At the r2SCAN meta-GGA level, Zr$_2$NbFe$_5$B$_2$ (P4/mbm) shows a mean atomic volume of 12 Å³ per atom.